HSE gives CoCu [P3m1, #156] (remark: doubtful: the run may have ended in a false, metastable or unconverged electronic or spin state) a density of states N(E) averaged over approximately EF ± 0.4 eV of 0.336 states/eV per atom, a spin polarization around the Fermi energy of -37.23 % and a largest local magnetic moment (spin contribution) of 2.036 μB.
r²SCAN predicts that MgScPt [P-62m, #189] has a cell volume per atom of 18.9 A^3/atom.
HSE gives AuCu2Zn(100) surface [I-4m2, #119] (t_film = 9.4 Å) an E_vac − EF of 4.35 eV.
r²SCAN+SOC predicts that the (100) surface of Y2HfGa2 [P4/mbm] (14.5 Å film) has an E_vac − EF of 3.20 eV.
mTASK gives substitutional tin on the antimony site in SbSeCl [R-3m, #166] (site fraction 1/8) (remark: doubtful: the moment doesn't fit the electron count, so bands are partly filled on this k-mesh) a total spin moment ms of the cell of 0.781 μB and a largest local magnetic moment (spin contribution) of 0.193 μB.
PBEsol+DMFT gives Rb substituting for K in KFeO2 [I-42d] (1 in 8) a largest paramagnetic-state d-shell local moment at long times of 4.639 μB and a largest equal-time local magnetic moment of any d shell of 4.672 μB.
r²SCAN+rVV10 predicts that substitutional chromium on the manganese site in MnPtSe4 [C2/m, #12] (site fraction 1/6) (remark: not the ground state; doubtful: the moment doesn't fit the electron count, so bands are partly filled on this k-mesh) has a calculated highest occupied to lowest unoccupied eigenvalue gap of 0.000 eV.
GGA-PBEsol gives a neutral tantalum vacancy (next to 4 Pd, 6 Ta and 4 W) in Ta5W4Pd [P4/mmm, #123] (simulation box of 40 atoms) a density of states N(E) averaged over approximately EF ± 0.4 eV of 0.707 states/eV per atom.
HSE predicts that Cd substituting for Ga in Ti3Zn2Ga [C2/m] (1 in 6) has a density of states N(E) averaged over approximately EF ± 0.4 eV of 0.661 states/eV per atom.
r²SCAN gives a neutral Pt vacancy in Pt6Ga8Si [R-3] (30-atom cell) a density of states N(E) averaged over approximately EF ± 0.4 eV of 0.242 states/eV per atom.
r²SCAN predicts that Pt substituting for Cu (site 2 of 2) in Cu3PSe4 [Pmn21] (1 in 12) (remark: doubtful: the result may have an error that comes from the set-up or the analysis) has a mean distance between the dopant and its 4 nearest neighbours of 2.519 angstrom.
HISS gives V2CS2 [P-3m1, #164] a density of states N(E) averaged over approximately EF ± 0.4 eV of 0.261 states/eV per atom.
PBEsol+D3 gives CuPS(010) surface [Pnma, #62] (t_film = 8.8 Å) (remark: doubtful: it includes the strain energy of another functional's geometry) a surface formation energy of 0.81 J m⁻².
GGA-PBEsol predicts that NaNiO2(010) surface [Pmmn, #59] (t_film = 11.3 Å) has a surface formation energy of 0.13 J m⁻².
rVV10 predicts that CdIn15Se16 [P3m1, #156] (remark: doubtful: the moment doesn't fit the electron count, so bands are partly filled on this k-mesh) has a largest local magnetic moment (spin contribution) of 0.035 μB.
r²SCAN gives Ga substituting for Zn in Sc4RhNi2Zn [R-3m] (1 in 4) a length of lattice vector a of 4.539 angstrom, a lattice parameter c of 22.33 angstrom, a mean distance between the dopant and its 8 nearest neighbours of 2.821 angstrom and a change in average atomic volume of 0.196 %.
WC gives TiWSi4 [C2/m, #12] a density of states N(E) averaged over approximately EF ± 0.4 eV of 0.436 states/eV per atom.
GGA-PBEsol gives Mn3Fe2Co(010) surface [Cmm2, #35] (t_film = 5.9 Å) (remark: doubtful) a magnetization M of 1.28 μB/atom.
GGA-PBEsol gives substitutional vanadium on the hafnium site in ScHfN2 [P4/mmm, #123] (site fraction 1/8) (remark: doubtful) a substitution energy E_sub of 2.09 eV.
LDA predicts that a (110) film of ScNi (about 9 Å thick) has a density of states N(E) averaged over approximately EF ± 0.2 eV of 0.667 states/eV per atom.
GGA-PBEsol gives Pd2Ga3 [C2/m] a cell volume per atom of 16.1 A^3/atom.
AM05 gives Ca3Bi3As2PSe2S [P1, #1] a harmonic average of the effective mass of holes over crystal directions of 0.402 m0.
r²SCAN predicts that Pd5Al6 [C2/m, #12] has a density of states N(E) averaged over approximately EF ± 0.4 eV of 0.303 states/eV per atom.
r²SCAN predicts that WTi2VC4 [C2/m, #12] has an E_f of -0.71 eV/atom.